Simulation summary

InP | r2SCAN meta-GGA | formation energy per atom -0.4 eV atom⁻¹; vs experiment: formation enthalpy -88.7 kJ/mol (298 K)
pyrite-type SnO2 [Pa-3, No. 205] | LAK (remark: doubtful: it includes the strain energy of another functional's geometry) | formation energy per atom -1.9 eV atom⁻¹; vs experiment: SnO2 (cassiterite, P42/mnm): formation enthalpy -581 kJ/mol (298 K)
Ni2Cu3 [C2/m, No. 12] | PW91 (remark: doubtful: it includes the strain energy of another functional's geometry) | formation energy per atom 0.0 eV atom⁻¹
ordered TiSe0.5STe0.5 [P3m1, No. 156] | r2SCAN+rVV10 (remark: doubtful: it includes the strain energy of another functional's geometry) | formation energy per atom -1.2 eV atom⁻¹
CrI2 [Cmc21] | PET-OMat-S+D3(BJ) (machine-learned potential) | formation energy per atom -0.6 eV atom⁻¹; vs experiment: formation enthalpy -159 kJ/mol, or -0.549 eV/atom (orthorhombic)
ordered Zr0.5Ti0.5Se1.5Te0.5 [Pm, No. 6] | PBE+D3(BJ) | formation energy per atom -1.1 eV atom⁻¹
MgNiTe4 [P21/c] | DFT (PBEsol) | formation energy per atom -0.3 eV atom⁻¹
LiB2C4 [Amm2, No. 38] | DFT (PBEsol) | formation energy per atom 0.0 eV atom⁻¹
TlInTe5 [I-4, No. 82] | PBEsol+SOC (remark: doubtful: it includes the strain energy of another functional's geometry) | formation energy per atom -0.1 eV atom⁻¹
MgZnSiO4 [Imma, No. 74] | PBE+D3(BJ) (remark: doubtful: it includes the strain energy of another functional's geometry) | formation energy per atom -2.4 eV atom⁻¹
ordered Cd0.375Zn0.625S0.625Se0.375 [Cm, No. 8] | DFT (PBE) | formation energy per atom -0.7 eV atom⁻¹
Mo2ReS3Se3 [Cm], sheet, 1 layer | rev-vdW-DF2 | formation energy per atom -0.6 eV atom⁻¹
Ga2ScAlSe6 [R3, No. 146] | r2SCAN meta-GGA (remark: doubtful: it includes the strain energy of another functional's geometry) | formation energy per atom -0.9 eV atom⁻¹
MnSnGe [P4/nmm] | DFT-LDA (remark: not the ground state; doubtful: it includes the strain energy of another functional's geometry) | formation energy per atom 0.2 eV atom⁻¹
GeSi3C3Sn [P3m1] | r2SCAN+D3(BJ) | formation energy per atom 0.3 eV atom⁻¹
NiCu [C2/m, No. 12] | PET-OMat-S (machine-learned potential) | formation energy per atom 0.0 eV atom⁻¹
ordered TaAs0.5P0.5 [Imm2, No. 44] | PET-OMat-S (machine-learned potential) | formation energy per atom -0.7 eV atom⁻¹
ordered CdBr1.5Cl0.5 [Fmm2, No. 42] | SevenNet-l3i5+D3(BJ) (machine-learned potential) | formation energy per atom -1.0 eV atom⁻¹
YSc2In2N5 [I4mm, No. 107] | PET-OMat-S (machine-learned potential) | formation energy per atom -1.0 eV atom⁻¹
MgZnH4Se2O10 [P-1] | MACE-MPA-0 (machine-learned potential) | formation energy per atom -1.3 eV atom⁻¹
ordered Sn0.25Ge0.75Te [Pm-3m, No. 221] | DFT (PBEsol) | formation energy per atom -0.1 eV atom⁻¹
Ga2TeSe [Cm] | r2SCAN meta-GGA (remark: doubtful: it includes the strain energy of another functional's geometry) | formation energy per atom -0.5 eV atom⁻¹
ordered Ga0.5Al0.5ScO3 [R3, No. 146] | DFT (PBE) (remark: doubtful: it includes the strain energy of another functional's geometry) | formation energy per atom -2.9 eV atom⁻¹
SnGeS2Se2 [P21/m] | optB88-vdW (remark: doubtful: it includes the strain energy of another functional's geometry) | formation energy per atom -0.3 eV atom⁻¹